DFT results

Formula, Symmetry, Theory, Result
BeZn3Te4, P-43m, OFR2, "energy of mixing ΔE_mix (reference states: ZnTe and BeTe, both in space group F-43m) 9.710 meV atom⁻¹"
monoclinic MgCu2SiSeTe3, "Cm, No. 8", SCAN, theoretical minimum direct band gap 0.991 eV